DFT results

transition-state theory on r2SCAN+rVV10 gives the reaction Si-O + HBr → Si-Br + H-O of one molecule with one Si-O bond in non-crystalline SiOCN with 11 atom % H (represented by Si40O40N18C10H14) (one typical site, d(Si–O) = 1.61 Å, ∠Si–O–Si = 152°, attacked Si coordination 2 O + 1 N + 1 C, leaving O coordination 2 Si) (remark: not checked against measurements; the glass is a bond-switching model; the attacked bond doesn't fully break; no tunnelling or back reaction) a pre-exponential factor including the ZPE term at 900 °C (log10 of the value in s⁻¹) of 11.5. transition-state theory on r2SCAN+rVV10 gives the reaction B-O + HBr → B-Br + H-O of one molecule with one B-O bond in BPSG dielectric containing three boron and two phosphorus atoms per 14 silicon atoms (represented by Si28B6P4O75) (one site chosen for a low-lying TS, bond length 1.38 Å, attacked B neighbors: 3 O, leaving O neighbors: 1 B + 1 Si, B–O–Si angle: 127°) (remark: not checked against measurements; the glass is a bond-switching model; no tunnelling or back reaction) a pre-exponential factor including the ZPE term at 900 °C (log10 of the value in s⁻¹) of 12.5. transition-state theory on r2SCAN+rVV10 gives the reaction Nb-O + H2S → Nb-SH + H-O of one molecule with one Nb-O bond in Nb2O5 with an amorphous structure (one bond selected for low ETS, r = 2.01 Å, CN(attacked Nb) = 5 O, CN(leaving O) = 2 Nb, θ(Nb–O–Nb) = 151°) (remark: not checked against measurements; a learned potential made the glass; other bonds change too; the attacked bond doesn't fully break; no tunnelling or back reaction) a pre-exponential factor including the ZPE term at 25 °C (log10 of the value in s⁻¹) of 14.1, a pre-exponential factor including the ZPE term at 400 °C (log10 of the value in s⁻¹) of 13.4 and a pre-exponential factor including the ZPE term at 900 °C (log10 of the value in s⁻¹) of 13.2. transition-state theory on r2SCAN+rVV10 predicts that the reaction Si-O + H2 → Si-H + H-O of one molecule with one Si-O bond in La2Si2O7 with an amorphous structure (at one typical 1.61 Å bond of the attacked SiO4 unit, leaving O shared by 1 Si and 2 La, its other bonds at 95° and 139° to this one) (remark: not checked against measurements; a learned potential made the glass; other bonds change too; includes the molecule's move from another atom, where it may react more easily; the attacked bond doesn't fully break; no tunnelling or back reaction) has a pre-exponential factor including the ZPE term at 25 °C (log10 of the value in s⁻¹) of 13.2, a pre-exponential factor including the ZPE term at 400 °C (log10 of the value in s⁻¹) of 12.8 and a pre-exponential factor including the ZPE term at 900 °C (log10 of the value in s⁻¹) of 12.7.